Computed values

Task: estimate the HSE06 on r2SCAN+rVV10 geometries result for an unsupported (100) nanosheet comprising 8 cationic layers of m-HfO₂ (P21/c) (adsorbate-free) (remark: not checked against measurements; the k-mesh can miss a band edge).
Answer: electron affinity (from the bulk band edge, mean of both faces) 3.01 eV

Task: estimate the r2SCAN meta-GGA result for an aluminum interstitial in ferroelectric LiNbO₃ in R3c, #161 (remark: this charge state isn't settled).
Answer: distance from the Al atom to its nearest neighbour, O (charge +2) 1.88 Å

Q: What does harmonic transition-state theory on RPBE//rev-vdW-DF2 give for the reaction Si3H8* → SiH3SiH2SiH2* + H* on Si-terminated tetragonal MoSi2(112) precovered with 12.1 O per nm² (1.24 nm² cell) (remark: the surface itself rearranges; the layer has a lower arrangement that the search missed; may include a further rebuilding of the surface; the saddle is mainly another motion than the bond's breaking; the reactant is unbound in this method, so this means little)?
A: The log10 of the forward rate constant in s⁻¹ (200 °C) is 2.4, the log10 of the forward rate constant in s⁻¹ (300 °C) is 4.0 and the log10 of the forward rate constant in s⁻¹ (400 °C) is 5.2.

Task: estimate the ωB97M-V//r2SCAN+rVV10 result for the reaction Pb* + F* + Al(CH3)3(g) → Pb(CH3)* + AlF(CH3)2(g) at a top Pb atom (originally bonded to 7 F) on β-PbF₂ (111) surface (1.35 nm^2 surface supercell) (remark: not checked against measurements).
Answer: reaction energy of the ligand's uptake 0.17 eV

Q: What does DD-r2SCAN give for antisite indium on the gallium sublattice in InGaZnO₄ in P2/m, #10 (cation-ordered phase, lowest-total-energy configuration at each defect charge) (remark: not checked against measurements)?
A: The relaxation volume (charge 0) is 8.7 Å³, the slope of the formation energy with tensile biaxial strain in the (001) plane (charge 0) is -69 meV/% and the slope of the formation energy with tensile strain under uniaxial stress along [100] (charge 0) is -12 meV/%.

Q: What does r2SCAN+rVV10//rev-vdW-DF2 give for *C₂H₄ + *O → *CH₂CH + *OH on Co(0001) (remark: the same calculation in rev-vdW-DF2 missed its lab check)?
A: The activation barrier from the separately adsorbed reactants is 1.06 eV.

Q: What does r2SCAN+rVV10 give for OH adsorption on the pristine TiN(111) slab with Ti termination (1.08 intact molecules per nm²) (remark: the slab's magnetism is unchecked; the slab's magnetism is probably much exaggerated; at best metastable, as a reacted form is lower in r2SCAN+rVV10)?
A: The shortest bond from adsorbate O to surface Ti is 2.13 Å and the largest change in O-H bond length on adsorption is -0.012 Å.

Task: estimate the HSE06-D3(BJ)//r2SCAN+rVV10 result for the reaction O-H* + SiH3(NiPr2) → O-SiH2(NiPr2)* + H2 (first ligand exchange) on amorphous SiO₂ with 4.1 × 10¹⁴ OH groups/cm² (slab area 1.45 nm² per cell) (remark: not checked against measurements; one patch of a glass that a learned potential made).
Answer: adsorption energy before reaction (negative if bound) -0.97 eV, reaction energy (from the separated reactants to the separated products) -1.67 eV, reaction energy (from the separated reactants to the separated products, at the best site found) -1.75 eV and reaction energy (from the separated reactants to the adsorbed products, before desorption) -1.45 eV

Task: estimate the a collision-limit estimate on ωB97M(2)//PBE0-D3(BJ) result for the gas-phase reaction Mg(acac)2(thf) → Mg(acac)2 + THF (acac: acetylacetonato, thf: tetrahydrofuran) (remark: not checked against measurements).
Answer: log10 of an upper bound on the high-pressure rate constant in s⁻¹ (200 °C) 12.1

Q: What does DFT (PBEsol) give for polar orthorhombic (Pca21) HfO2 with Al on 3.12% of the cation sites and Ta on 3.12% of the cation sites (stress-free, one quasi-random Hf30AlTaO64 cell) (remark: not checked against measurements)?
A: The lattice constant a is 5.227 Å, the lattice constant b is 5.001 Å and the lattice constant c is 5.031 Å.

Task: estimate the r2SCAN on r2SCAN+rVV10 geometries result for a W atom (in F4W; bonded to 4 F, and to 2 Si of the surface) of reacted WF6 (split into F4W (on Si and Ti), F (on Si and Ti) and F (on Ti)) on bare C54-TiSi2(001) (coverage 0.64 per nm²) (remark: the thin slab distorts; the surface is metastable, as it has a lower form; other products may be lower).
Answer: Bader charge of W (ground state) 1.66 e, Bader charge of W (with the core hole, counting its charge) 1.21 e and adsorbate's gain of Bader electrons with the core hole (which overstates the charge transfer) 1.36

Task: estimate the rev-vdW-DF2 on r2SCAN+rVV10 geometries result for one N2 molecule in HfSiO₄ in the amorphous state (diffusion bottleneck of a single cell, in an Hf1Si5O6 ring, centered 1.87 Å from the closest atom of the guest-free glass, closest contact d(N–O) = 2.42 Å) (remark: not checked against measurements; a learned potential made the glass).
Answer: barrier to permeation (highest point of the easiest path through the glass, relative to the free gas) 1.92 eV and barrier to diffusion (highest point of the easiest path through the glass, relative to the lowest site) 1.82 eV